First-principles data

BiAsTe3 (space group No. 11) by r²SCAN+rVV10 → G 14 GPa, Young's modulus 37 GPa
Ni2IrPt (space group No. 123), (102) facet by r2SCAN → work function Φ 5.1 eV
TlAc3O3 (space group C2/m), neutral O vacancy, O-rich by r²SCAN+rVV10 → ΔEf 6.0 eV
thulium orthotantalate (TmTaO4) (space group No. 13), (11-1) facet by r2SCAN → γ_surf 1.0 J/m^2